Simulation summary

a hexagonal Y-Ni-Al compound Y10NiAl3(11-21) slab (No. 194) was studied in r²SCAN, where its γ_surf equals 1.18 J m-2.
a hexagonal Th-Ni-Al compound ThNi2Al(11-24) slab (No. 194) (spin-restricted) was studied in r²SCAN, where its γ_surf equals 1.65 J m-2.
The (100) surface of MgCr2O4 (Fd-3m) was studied in r²SCAN (remark: may be polar), where its γ_surf equals 2.02 J m-2.
Within r²SCAN+rVV10, a (100)-oriented surface of orthorhombic strontium bismuth sulfide (Sr2Bi2S5) (No. 62) is found to have a γ_surf of 0.51 J m-2.